{"formula": "CaAg2TiS4", "sg": "I-42m", "xc": "r2SCAN shifted to the HSE06 gap", "calculated absorption edge offset above Eg [eV]": 0.21, "photon energy at which the direct absorption coefficient reaches 10 μm⁻¹ [eV]": 2.89, "α_direct at λ = 589 nm [per μm]": 0.00, "ideal solar cell efficiency η (thickness L = 0.5 μm, direct absorption) [%]": 10.5}